DFT results

| compound | symmetry | case | theory | remark | result |
|---|---|---|---|---|---|
| 2H-MoTe2 (P63/mmc) with P on 6.25% of the Te sites (1.6×10²¹ cm⁻³) | - | bulk layered crystal, periodic array of neutral dopants, at the undoped r2SCAN+rVV10 lattice, no spin-orbit coupling | HSE06 on r²SCAN+rVV10 geometries | not checked against measurements; its carriers are neither clearly free nor bound | change in CBM energy due to doping, with the host atom cores as reference 0.100 eV; spectral weight retained by the conduction band edge 91 %; P character of the CBM 0.9 % |
| gas-phase reaction Ta(NMe2)5 → TaH(NMe2)4 + MeN=CH2 | - | - | PBE0-D3(BJ) | - | absolute value of the TS imaginary frequency 166 cm⁻¹; internuclear distance of the partially broken C-H bond in the activated complex 2.053 Å; internuclear distance of the partially broken Ta-N bond in the activated complex 2.516 Å; transition-state Ta-H bond length (bond being formed) 1.838 Å |
| amorphous In2O3 | - | O atom (bonded to 3 In at 2.09 to 2.17 Å), defect-free, quenched sample 3 | DFT (r2SCAN) | such values missed their lab check; a learned potential made the glass | ¹⁷O QCC (C_Q) 4.96 MHz; EFG asymmetry parameter η 0.68 |
| bare monoclinic HfO2(-111) | - | reaction Hf(tfac)2* + Htfac(g) → Hf(tfac)3* + H* (on O) (tfac = trifluoroacetylacetonate) at a top Hf atom (originally bonded to 6 O), 1.31 nm² cell | ωB97M-V//r²SCAN+rVV10 | not checked against measurements; a state may be metastable; crowded by its periodic images; the last uptake includes an O atom's return to its site | ligand uptake energy (negative = exothermic) -0.33 eV |
| gas-phase dissociative electron attachment e⁻ + Ti(allyl)Cl3 → TiCl3 + allyl⁻ | - | - | B2GP-PLYP-D3(BJ)//ωB97X-D3(BJ) | not checked against measurements | reaction threshold energy from thermochemistry at 0 K 1.57 eV |
| elementary reaction Rh(acac)3(ads) → Rh(acac)2(ads) + acac(ads) on the Rh(211) surface | - | acac: acetylacetonate | rev-vdW-DF2 | this method missed its lab check; DFT didn't follow the whole path | activation energy from the adsorbed reactant 1.03 eV; transition-state energy relative to the gas-phase reactant -1.80 eV |
| amorphous InSbO_x with In/Sb = 5/1 (atomic ratio) | - | - | hybrid DFT (HSE06) | a learned potential made the glass; not checked against measurements | CBM projected onto In, as a share of the total 40 %; CBM projected onto Sb, as a share of the total 7 %; CBM projected onto O, as a share of the total 53 % |
| Li2PtH2 | Immm | r2SCAN structure, axes a < b < c | r²SCAN + Boltzmann transport with a constant mean free path | not checked against measurements | relative resistivity change in a transverse magnetic field (orbital effect, averaged over three axes, B times mean free path of 100 T nm) 0.90 %; relative resistivity change in a transverse magnetic field (orbital effect, averaged over three axes, B times mean free path of 1000 T nm) 26 %; longitudinal Lorentz-force magnetoresistance Δρ/ρ0 (three-axis mean, B × mean free path = 100 T nm) 0.88 %; longitudinal Lorentz-force magnetoresistance Δρ/ρ0 (three-axis mean, B × mean free path = 1000 T nm) 23 % |
| gas-phase dissociation SnMe2(NH2)2 → SnMe(NH2)2 + CH3 | - | - | CCSD(T)//ωB97X-D3(BJ) | not checked against measurements | bond dissociation energy D_0 2.88 eV |
| gas-phase reaction Ge2H6 + HF → GeH2(GeH3)F + H2 | - | - | transition-state theory on ωB97M(2)//PBE0-D3(BJ) | not checked against measurements; the barrier from the reactants' complex may be much higher | log10 of the pseudo-first-order rate coefficient (s⁻¹) at 200 °C under 100 Pa of the co-reactant -13.9; log10 of the pseudo-first-order rate coefficient (s⁻¹) at 300 °C under 100 Pa of the co-reactant -10.8; log10 of the pseudo-first-order rate coefficient (s⁻¹) at 400 °C under 100 Pa of the co-reactant -8.6 |
| a-Al2O3 | - | one He atom, site of lowest insertion energy in one supercell, nearest atom of the unperturbed glass 2.54 Å from its center, tightest contact He–O 2.58 Å | rev-vdW-DF2 on r²SCAN+rVV10 geometries | not checked against measurements; a learned potential made the glass | E_sol (vs. free gas, < 0 if bound) 0.16 eV |
| the gas-phase reaction In(NH2)2(NMe2) → In(NH2)(NMe2) + NH2 | - | - | CCSD(T)//PBE0-D3(BJ) | not checked against measurements | bond dissociation energy at 298 K (as an enthalpy) 298.8 kJ mol⁻¹ |